DFT results

compound & space group & case & method & result \\
\hline
CaAsH & R3m & - & SCAN+rVV10 & hole effective mass (harmonic mean over directions) 0.271 m₀ \\
YPdAsP & P4/nmm & - & DFT-PBEsol & calculated VBM–CBM gap 0.00 eV \\
Zr2CdC & Cmcm & - & DFT-PBEsol & DOS near EF (about ±0.4 eV) 0.454 states/eV per atom \\
TaNbMn2Ni4 & P4/mmm & 1 + 1 superlattice & PBEsol+DMFT & maximum PM-phase persistent d-shell moment 2.158 μ_B; maximum short-time (τ = 0) d-shell moment 2.767 μ_B \\